Computed values

- Rh$_2$Ni$_3$ (Immm): DFT (LDA) (remark: doubtful) net magnetization 0.01 μB per atom
- Fe$_5$PtPdNi (Amm2), +1% (001) biaxial strain: DFT-PBEsol net magnetization 1.83 μB per atom
- Nb$_2$MnCu$_9$ (P4/mmm): DFT-PBEsol (remark: not the ground state) net magnetization 0.41 μB per atom
- VPt$_7$ (Fm$\bar{3}$m): DFT-PBEsol (remark: doubtful) net magnetization 0.15 μB per atom
- wolframite-type FeWO$_4$, +1.5% (001) biaxial strain: DFT-PBEsol net magnetization 0.67 μB per atom
- BaEuCu$_2$Se$_2$F$_2$ (P4mm), +2% (001) biaxial strain: DFT-r2SCAN net magnetization 0.87 μB per atom
- CaMoF$_6$ (R$\bar{3}$m), same cell size and shape as SrMoF$_6$: DFT-r2SCAN net magnetization 0.25 μB per atom
- AlTiO3 (Pnma, No. 62): DFT-r2SCAN net magnetization 0.20 μB per atom
- TiCo (Pm$\bar{3}$m), -1% (110) biaxial strain: LDA (VWN) net magnetization 0.00 μB per atom
- Ba$_2$UAu$_2$S$_5$ (C2/m): DFT-PBEsol net magnetization 0.20 μB per atom
- Fe2AuCo2NiGa2 (P-4m2): DFT-PBEsol net magnetization 0.98 μB per atom
- Nb$_2$Co (P$\bar{3}$m1): DFT-PBEsol net magnetization 0.34 μB per atom